DFT results

Crystal & Case & Method & Rise of the Cl (at 12.9 fs) [Å] & Rise of the Cl (at 23.84 fs) [Å] & Rise of the Cl (at 41.44 fs) [Å] & Rise of the Cl (at 61.24 fs) [Å] & Rise of the Cl (at 85.44 fs) [Å] \\
\hline
HCl/Ge(100) at a coverage of 4.7 HCl per nm² (starting from the clean p(2×2) buckled-dimer surface) & recoil ejection of Cl from the surface, one trajectory with 4.224 eV imparted along the outward normal to the topmost atom, Cl, held to the surface by 1 Cl-Ge bond, 1.28 nm² surface cell at 0 K & r2SCAN molecular dynamics & 0.59 & 1.01 & 1.56 & 2.03 & 2.51 \\